Simulation summary

A neutral Rh-on-Ge antisite (site 1 of 3) in La2Ir3RhGe4 in P-4m2 (30-atom cell) was studied in DFT (PBEsol), where its density of states within about 0.4 eV of the Fermi level equals 0.572 states/eV per atom.
Within r2SCAN meta-GGA, Cu at the Fe position (8-fold site) in Fe3Al2Si in P-3m1, trigonal (1 of 27 replaced) (remark: doubtful) is found to have a density of states within about 0.4 eV of the Fermi level of 0.662 states/eV per atom, a spin polarisation near the Fermi level of -19.57 %, a net spin moment of the cell of 7.906 μB and a largest spin moment on one atom of 1.634 μB.
Within HISS, a neutral B interstitial in Zr10Ga6C in P-31m (34-atom cell) is found to have a density of states within about 0.4 eV of the Fermi level of 0.512 states/eV per atom.
Bi at the Se position (site 3 of 7) in Ta2W2SSe7 in P3m1, trigonal (1 of 21 replaced) was studied in MS0, where its density of states within about 0.4 eV of the Fermi level equals 0.480 states/eV per atom.
Ge at the Al position in BaZn3Al4 in P4/mmm, tetragonal (1 of 16 replaced) was studied in HSE06 hybrid DFT, where its density of states within about 0.4 eV of the Fermi level equals 0.283 states/eV per atom.
Within r2SCAN+SOC, Ga at the Au position (7-fold site) in Au4Sn2Sb in P21/m, monoclinic (1 of 16 replaced) is found to have a density of states within about 0.4 eV of the Fermi level of 0.423 states/eV per atom.
Within r2SCAN meta-GGA, a neutral Pd monovacancy (site 3 of 4) in Sr3YPd8 in Cm, monoclinic (36-atom supercell) is found to have a density of states within about 0.4 eV of the Fermi level of 0.451 states/eV per atom.
Within HSEsol, N at the C position in La6In2CO in Fm-3m, cubic (1 of 4 replaced) is found to have a density of states within about 0.4 eV of the Fermi level of 0.400 states/eV per atom.
Hg at the Zn position (site 3 of 3) in Zn7Al in P-6m2, hexagonal (1 of 21 replaced) was studied in mTASK, where its density of states within about 0.4 eV of the Fermi level equals 0.181 states/eV per atom.
Within HSE06 hybrid DFT, Se at the N position (5-fold site) in Ta4N5 in I4/m, tetragonal (1 of 20 replaced) is found to have a density of states within about 0.4 eV of the Fermi level of 0.141 states/eV per atom.
Cs at the Ba position in Ba4Sb3 in I-43d, cubic (1 of 16 replaced) was studied in LAK, where its density of states within about 0.4 eV of the Fermi level equals 0.987 states/eV per atom.
A neutral N interstitial in Ca2Au3InAl4 in P-4m2 (30-atom cell) was studied in BEEF-vdW, where its density of states within about 0.4 eV of the Fermi level equals 0.406 states/eV per atom.
Within r2SCAN+rVV10, Sb at the Se position in Sr2Fe3O3Se2 in Pbam, orthorhombic (1 of 8 replaced) is found to have a density of states within about 0.4 eV of the Fermi level of 0.255 states/eV per atom, a spin polarisation near the Fermi level of -55.31 %, a net spin moment of the cell of 47.93 μB and a largest spin moment on one atom of 3.497 μB.
Within WC, Hf3ZrN3 in R3m is found to have a density of states within about 0.4 eV of the Fermi level of 0.437 states/eV per atom.
Pd at the Ag position in Ca3Ag2Al7 in R-3m, rhombohedral (1 of 8 replaced) was studied in DFT (PBEsol), where its density of states within about 0.4 eV of the Fermi level equals 0.403 states/eV per atom.
A neutral Ni monovacancy in NbFeNiGa in I-4m2, tetragonal (32-atom supercell) was studied in mBEEF, where its density of states within about 0.4 eV of the Fermi level equals 0.525 states/eV per atom.
Li substituting for Zn in Zr3IrRhAuZn3 in P3 (1 in 9) was studied in DFT (PBEsol), where its density of states within about 0.4 eV of the Fermi level equals 0.606 states/eV per atom.
Within AM05, Br at the S position (next to 3 Ba and 3 Y) in BaY2S3 in P-3m1, trigonal (16.7% Br-doped) is found to have a density of states within about 0.4 eV of the Fermi level of 0.455 states/eV per atom.
Pt at the Pd position (site 2 of 2) in D022 TaPd3 in I4/mmm, tetragonal (1 of 27 replaced) was studied in r2SCAN meta-GGA, where its density of states within about 0.4 eV of the Fermi level equals 0.366 states/eV per atom.
Ca4Ag2InGa in R-3m, rhombohedral was studied in optB88-vdW, where its density of states within about 0.4 eV of the Fermi level equals 0.648 states/eV per atom.
Co at the Ir position in Ba2Ir3O9 in I23, cubic (1 of 6 replaced) was studied in r2SCAN+rVV10, where its density of states within about 0.4 eV of the Fermi level equals 0.404 states/eV per atom, its spin polarisation near the Fermi level equals -15.03 %, its net spin moment of the cell equals 1.988 μB and its largest spin moment on one atom equals 0.754 μB.
Hf4GaGeC2 in P-6m2 was studied in HSE03, where its density of states within about 0.4 eV of the Fermi level equals 0.280 states/eV per atom.
Zn substituting for Ga in Ti6Ga2C in Fm-3m (1 in 8) was studied in HISS, where its density of states within about 0.4 eV of the Fermi level equals 0.361 states/eV per atom, its spin polarisation near the Fermi level equals 2.18 %, its net spin moment of the cell equals 27.63 μB and its largest spin moment on one atom equals 0.799 μB.
D024 ZrPd3 in P63/mmc was studied in DFT (PBEsol), where its density of states within about 0.4 eV of the Fermi level equals 0.194 states/eV per atom.